Computed values

HSE gives the dicalcium silicate (001) surface (C2/c) (film 5.9 angstroms in thickness) a nearest-neighbor distance averaged over all atoms of 1.816 Å, a slab thickness between the outermost nuclei of 4.861 Å and a minimum distance between any two atoms of 1.622 Å. GGA-PBEsol gives the trimanganese silicide (001) surface (Pmmn) (film 4.2 angstroms in thickness) (remark: doubtful) a nearest-neighbor distance averaged over all atoms of 2.422 Å and a minimum distance between any two atoms of 2.421 Å. r²SCAN predicts that the ordered CoGe₀.₂Si₀.₈ (110) surface (P4/m) (film 13.6 angstroms in thickness) has a nearest-neighbor distance averaged over all atoms of 2.290 Å, a slab thickness between the outermost nuclei of 13.21 Å and a minimum distance between any two atoms of 2.247 Å. r²SCAN gives the LaRh₂Si₂N (100) surface (I4/mmm) (film 6.0 angstroms in thickness) a nearest-neighbor distance averaged over all atoms of 2.082 Å, a slab thickness between the outermost nuclei of 4.140 Å and a minimum distance between any two atoms of 1.721 Å. HSE gives the magnesium sesquicarbide (010) surface (C2/m) (film 7.0 angstroms in thickness) a nearest-neighbor distance averaged over all atoms of 1.684 Å, a slab thickness between the outermost nuclei of 4.837 Å and a minimum distance between any two atoms of 1.320 Å. r²SCAN predicts that the Mg₂TiAu₃ (110) surface (P4/mmm) (film 6.7 angstroms in thickness) has a nearest-neighbor distance averaged over all atoms of 2.759 Å, a slab thickness between the outermost nuclei of 4.775 Å and a minimum distance between any two atoms of 2.726 Å. r²SCAN gives the YTi₂Co₂ (100) surface (I4/mmm) (film 8.2 angstroms in thickness) a nearest-neighbor distance averaged over all atoms of 2.370 Å, a slab thickness between the outermost nuclei of 6.088 Å and a minimum distance between any two atoms of 2.175 Å. r²SCAN gives the Ti₅TaRu₆ (001) surface (Immm) (film 19.5 angstroms in thickness) a nearest-neighbor distance averaged over all atoms of 2.620 Å, a slab thickness between the outermost nuclei of 17.60 Å and a minimum distance between any two atoms of 2.503 Å. r²SCAN gives the TaRhCoZn (100) surface (I-4m2) (film 8.0 angstroms in thickness) a nearest-neighbor distance averaged over all atoms of 2.526 Å, a slab thickness between the outermost nuclei of 6.417 Å and a minimum distance between any two atoms of 2.451 Å. r²SCAN gives the Fr₂N₂Br (010) surface (C2/m) (film 7.4 angstroms in thickness) a nearest-neighbor distance averaged over all atoms of 2.475 Å, a slab thickness between the outermost nuclei of 5.369 Å and a minimum distance between any two atoms of 1.149 Å. r²SCAN predicts that the (110) surface of ZnSn4 (Ccce) (11.3 Å film) has a nearest-neighbor distance averaged over all atoms of 2.801 Å, a slab thickness between the outermost nuclei of 9.989 Å and a minimum distance between any two atoms of 2.708 Å. r²SCAN gives the BaBi₃ (111) surface (Pm-3m) (film 8.8 angstroms in thickness) a nearest-neighbor distance averaged over all atoms of 3.407 Å, a slab thickness between the outermost nuclei of 5.832 Å and a minimum distance between any two atoms of 3.280 Å. r²SCAN gives the SrPdGa₂ (11-20) surface (R-3m) (film 4.3 angstroms in thickness) a nearest-neighbor distance averaged over all atoms of 2.713 Å, a slab thickness between the outermost nuclei of 2.228 Å and a minimum distance between any two atoms of 2.542 Å. GGA-PBEsol gives the V₂Se₃ (010) surface (P2₁/m) (film 9.8 angstroms in thickness) a nearest-neighbor distance averaged over all atoms of 2.365 Å, a slab thickness between the outermost nuclei of 9.161 Å and a minimum distance between any two atoms of 2.270 Å. r²SCAN predicts that the VMo₃Ga₂C₂ (11-20) surface (P3m1) (film 4.5 angstroms in thickness) has a nearest-neighbor distance averaged over all atoms of 2.168 Å, a slab thickness between the outermost nuclei of 3.316 Å and a minimum distance between any two atoms of 1.960 Å. r²SCAN gives the (10-10) surface of Ti6InSb2 (P-62m) (6.3 Å film) a nearest-neighbor distance averaged over all atoms of 2.779 Å, a slab thickness between the outermost nuclei of 4.310 Å and a minimum distance between any two atoms of 2.738 Å. r²SCAN predicts that the (100) surface of La2Sc2Ge2N (I4/mmm) (8.7 Å film) has a nearest-neighbor distance averaged over all atoms of 2.508 Å, a slab thickness between the outermost nuclei of 6.852 Å and a minimum distance between any two atoms of 2.153 Å. GGA-PBEsol predicts that a film, in (10-10) orientation, of Co₃AuSn₂ (≈11-Å-thick layer with the outermost Sn substituted by Bi, indices in the ordered crystal's lattice basis) has a nearest-neighbor distance averaged over all atoms of 2.543 Å, a geometric thickness (center to center of the outermost atoms) of 10.38 Å and a distance from a substituted site to the nearest host atom in the film of 2.627 Å. GGA-PBEsol predicts that a film, in (110) orientation, of MnNi₂Al₃ (around 8 angstroms thick, outermost aluminum swapped out for indium) has a nearest-neighbor distance averaged over all atoms of 2.464 Å, a geometric thickness (center to center of the outermost atoms) of 7.014 Å and a distance from a substituted site to the nearest host atom in the film of 2.546 Å. r²SCAN predicts that the Sc₂RuNi (110) surface (Fm-3m) (film 6.7 angstroms in thickness) has a nearest-neighbor distance averaged over all atoms of 2.674 Å, a slab thickness between the outermost nuclei of 4.537 Å and a minimum distance between any two atoms of 2.597 Å. GGA-PBEsol predicts that the ThCrS₃ (100) surface (Pnma) (film 14.2 angstroms in thickness) (remark: not the ground state) has a nearest-neighbor distance averaged over all atoms of 2.443 Å, a slab thickness between the outermost nuclei of 13.20 Å and a minimum distance between any two atoms of 2.322 Å. r²SCAN gives the (010) surface of PtAg3 (C2/m) (5.7 Å film) a nearest-neighbor distance averaged over all atoms of 2.735 Å, a slab thickness between the outermost nuclei of 4.258 Å and a minimum distance between any two atoms of 2.653 Å. r²SCAN gives the Au₄Ag₃ (010) surface (Immm) (film 10.2 angstroms in thickness) a nearest-neighbor distance averaged over all atoms of 2.871 Å, a slab thickness between the outermost nuclei of 8.254 Å and a minimum distance between any two atoms of 2.863 Å. GGA-PBEsol predicts that a film, in (100) orientation, of HfTi₂O (≈9-Å-thick layer with the outermost Ti substituted by Mo, indices in the ordered crystal's lattice basis) has a nearest-neighbor distance averaged over all atoms of 2.151 Å, a geometric thickness (center to center of the outermost atoms) of 7.037 Å and a distance from a substituted site to the nearest host atom in the film of 2.144 Å.